{"compound": "MgCsI3", "space_group": "P6_3/mmc", "method": "r2SCAN+rVV10", "net magnetic moment [μB/atom]": 0.0}
{"compound": "Ti3N", "space_group": "R-3c", "method": "DFT-r2SCAN", "phonon-limited resistivity at 300 K along the best direction in r2SCAN, with any correction for spin-orbit coupling [μΩ cm]": 53.91}
{"compound": "Ca2Er3Te6", "space_group": "C2/m", "system": "(001) surface", "method": "r2SCAN+rVV10", "work function [eV]": 1.3}
{"compound": "Mg6SiO8", "space_group": "Fm-3m", "method": "r2SCANh", "electronic permittivity": 2.81, "lowest optical vibration at Γ [cm⁻¹]": 224, "highest vibration at Γ, with the longitudinal shift [cm⁻¹]": 819}